According to DFT-LDA, CuO2 (copper peroxide) in #227 has a net magnetization of 0.00 μB/atom.
According to PET-OMat-S (machine-learned potential), W6AlSiC4 in #187 has an elastic stiffness coefficient c44 of 150.1 GPa.
According to DFT (PBEsol), MoAs2 (molybdenum diarsenide) in #12 (relaxed from C2/m) has a density of electronic states g(E) within roughly 0.2 eV on either side of the Fermi level of 0.349 states/eV per atom.
According to PET-OMAD-S (machine-learned potential), PbCd2SSe2 in #164 has a minimum optical phonon frequency ω_min at the Γ point (imaginary modes negative) of 53.52 cm⁻¹.
According to DFT (PBEsol), SnGeSi4N8 in Pm has an enthalpy of formation of -0.74 eV atom⁻¹.
According to GLLB-SC, Tl2SnCl6 in Fm-3m (at 1 GPa) has a computed smallest valence-to-conduction band gap at the same k-point of 4.173 eV.
According to non-SCC DFTB (tight binding), α-quartz silica (-0.5% biaxial strain parallel to (0001)) has an E_strained − E_unstrained of 0.146 meV per atom and a mean in-plane stress σ∥ (positive = tensile) of -0.388 GPa.
At the AM05 level, Zn2C in Pnnm shows a computed band gap Eg of 0.00 eV.